r2SCAN+rVV10 run on SrCaRhZn in R3m finished: exfoliation energy = 41.2 meV/Å², exfoliation energy = 163 meV/atom, layer states at Fermi level = 0.42 per eV per atom, layer step in vacuum level = 0.24 eV, layer net moment = 0.44 μB per formula unit
r2SCAN+rVV10 run on monoclinic Pr2BC in C2/m, No. 12 (remark: 4f levels left out) finished: exfoliation energy = 78.2 meV/Å², exfoliation energy = 261 meV/atom, layer states at Fermi level = 0.57 per eV per atom, layer work function = 3.19 eV, layer net moment without 4f moments = 0.83 μB per formula unit
r2SCAN+rVV10 run on triclinic AuSnF6 in P-1, No. 2 finished: exfoliation energy = 25.7 meV/Å², exfoliation energy = 92 meV/atom, layer ionisation energy = 8.46 eV
r2SCAN+rVV10 run on PbHfI6 in C2/m finished: exfoliation energy = 13.3 meV/Å², exfoliation energy = 88 meV/atom, layer ionisation energy = 6.40 eV, layer electron affinity = 4.00 eV
r2SCAN+rVV10 run on rhombohedral Sr3HgBr8 in R-3m, No. 166 finished: exfoliation energy = 10.3 meV/Å², exfoliation energy = 58 meV/atom, layer ionisation energy = 7.53 eV
r2SCAN+rVV10 run on triclinic C12H18Cu4I4N4 in P-1, No. 2 finished: exfoliation energy = 21.2 meV/Å², exfoliation energy = 38 meV/atom, layer ionisation energy = 3.64 eV, layer electron affinity = 1.65 eV
r2SCAN+rVV10 run on rhombohedral UHTeBr in R3m, No. 160 finished: exfoliation energy = 18.1 meV/Å², exfoliation energy = 60 meV/atom, layer step in vacuum level = 0.91 eV, layer net moment = 2 μB per formula unit
r2SCAN+rVV10 run on IrV2S6 in P-1 finished: exfoliation energy = 21.0 meV/Å², exfoliation energy = 65 meV/atom, exfoliation energy from a better stacking = 21.8 meV/Å²
r2SCAN+rVV10 run on Hf2Se3S in Pmn21 finished: exfoliation energy = 17.2 meV/Å², exfoliation energy = 69 meV/atom, layer step in vacuum level = 0.03 eV
r2SCAN+rVV10 run on rhombohedral PdGe2Te4 in R-3m, No. 166 finished: exfoliation energy = 21.3 meV/Å², exfoliation energy = 43 meV/atom, layer states at Fermi level = 0.49 per eV per atom, layer work function = 4.53 eV, layer thickness between outermost nuclei = 9.88 Å
r2SCAN+rVV10 run on trigonal CaRe3(OH)3S4·3H2O in P-3, No. 147 finished: exfoliation energy = 54.0 meV/Å², exfoliation energy = 70 meV/atom, exfoliation energy without relaxing the layer = 114.0 meV/Å²
r2SCAN+U+rVV10 run on orthorhombic VOBr in Pmmn, No. 59 finished: exfoliation energy = 15.8 meV/Å², exfoliation energy = 34 meV/atom, layer ionisation energy = 6.29 eV, layer electron affinity = 4.83 eV
r2SCAN+rVV10 run on tetragonal LiTcO2F4 in P-421m, No. 113 finished: exfoliation energy = 18.7 meV/Å², exfoliation energy = 25 meV/atom, layer ionisation energy = 9.23 eV, layer electron affinity = 6.27 eV
r2SCAN+rVV10 run on monoclinic Mn2Se3S in Pm, No. 6 finished: exfoliation energy = 20.3 meV/Å², exfoliation energy = 72 meV/atom, layer step in vacuum level = 0.23 eV, layer net moment = 6 μB per formula unit
r2SCAN+rVV10 run on monoclinic Y4PS in C2/m, No. 12 finished: exfoliation energy = 130.9 meV/Å², exfoliation energy = 558 meV/atom, layer states at Fermi level = 0.70 per eV per atom, layer work function = 3.42 eV, layer thickness between outermost nuclei = 3.13 Å
r2SCAN+rVV10 run on rhombohedral Y2GeI2 in R-3m, No. 166 finished: exfoliation energy = 13.9 meV/Å², exfoliation energy = 43 meV/atom, layer ionisation energy = 4.73 eV
r2SCAN+rVV10 run on hexagonal ordered Ba0.5Sr0.5Cu in P63mc, No. 186 finished: exfoliation energy = 43.2 meV/Å², exfoliation energy = 176 meV/atom, layer states at Fermi level = 0.71 per eV per atom, layer step in vacuum level = 0.14 eV, layer thickness between outermost nuclei = 4.05 Å
r2SCAN+rVV10 run on NiTeSe in P3m1 finished: exfoliation energy = 38.8 meV/Å², exfoliation energy = 154 meV/atom, layer states at Fermi level = 0.57 per eV per atom, layer step in vacuum level = 0.87 eV, layer thickness between outermost nuclei = 2.63 Å
r2SCAN+rVV10 run on rhombohedral Sn2SbTe in R3m, No. 160 finished: exfoliation energy = 31.8 meV/Å², exfoliation energy = 124 meV/atom, exfoliation energy from a better stacking = 41.5 meV/Å², layer states at Fermi level = 0.81 per eV per atom, layer step in vacuum level = 0.09 eV
r2SCAN+rVV10 run on tetragonal Cu2CrS4 in P-42m, No. 111 finished: exfoliation energy = 19.9 meV/Å², exfoliation energy = 77 meV/atom, exfoliation energy from a better stacking = 21.8 meV/Å², layer ionisation energy = 5.57 eV
r2SCAN+rVV10 run on CaCd3Br8 in R-3m finished: exfoliation energy = 11.7 meV/Å², exfoliation energy = 55 meV/atom, layer ionisation energy = 7.71 eV, layer electron affinity = 3.68 eV
r2SCAN+rVV10 run on hexagonal SnSeS in P63mc, No. 186 finished: exfoliation energy = 16.5 meV/Å², exfoliation energy = 67 meV/atom, exfoliation energy from a better stacking = 16.9 meV/Å²
r2SCAN+rVV10 run on hexagonal BN in P63/mmc, No. 194 finished: exfoliation energy = 21.8 meV/Å², exfoliation energy = 59 meV/atom, layer ionisation energy = 6.04 eV, layer electron affinity = 0.85 eV
r2SCAN+rVV10 run on trigonal Bi2In2Te5 in P-3m1, No. 164 finished: exfoliation energy = 20.5 meV/Å², exfoliation energy = 37 meV/atom, layer states at Fermi level = 0.52 per eV per atom, layer work function = 5.00 eV, layer thickness between outermost nuclei = 15.01 Å
r2SCAN+rVV10 run on monoclinic CoCr3Te8 in C2/m, No. 12 finished: exfoliation energy = 27.2 meV/Å², exfoliation energy = 116 meV/atom, exfoliation energy without relaxing the layer = 37.0 meV/Å², exfoliation energy from a better stacking = 27.8 meV/Å², layer states at Fermi level = 0.49 per eV per atom
r2SCAN+rVV10 run on NbS2 in P1, layer: kind 2 of 3 finished: exfoliation energy = 22.7 meV/Å², exfoliation energy = 74 meV/atom, exfoliation energy from a better stacking = 24.6 meV/Å², layer states at Fermi level = 0.64 per eV per atom, layer work function = 5.45 eV
r2SCAN+rVV10 run on monoclinic CdGe2Br6 in C2/m, No. 12 finished: exfoliation energy = 12.5 meV/Å², exfoliation energy = 57 meV/atom, layer ionisation energy = 6.66 eV, layer electron affinity = 3.70 eV
r2SCAN+rVV10 run on rhombohedral Pd2Te3 in R-3m, No. 166 finished: exfoliation energy = 58.0 meV/Å², exfoliation energy = 160 meV/atom, layer states at Fermi level = 0.72 per eV per atom, layer work function = 5.14 eV, layer thickness between outermost nuclei = 6.54 Å
r2SCAN+rVV10 run on TaNbSe in P4/nmm finished: exfoliation energy = 35.2 meV/Å², exfoliation energy = 67 meV/atom, layer states at Fermi level = 0.68 per eV per atom, layer work function = 3.93 eV, layer thickness between outermost nuclei = 7.21 Å
r2SCAN+rVV10 run on Ba6PdPt2 in P-31m finished: exfoliation energy = 32.9 meV/Å², exfoliation energy = 196 meV/atom, exfoliation energy from a better stacking = 33.1 meV/Å², layer states at Fermi level = 0.83 per eV per atom, layer work function = 2.52 eV
r2SCAN+rVV10 run on monoclinic TlSbO2 in C2/c, No. 15 finished: exfoliation energy = 20.6 meV/Å², exfoliation energy = 80 meV/atom, layer ionisation energy = 5.38 eV
r2SCAN+rVV10 run on trigonal BiTeCl in P3m1, No. 156 finished: exfoliation energy = 16.0 meV/Å², exfoliation energy = 84 meV/atom, layer step in vacuum level = 0.97 eV, layer thickness between outermost nuclei = 3.37 Å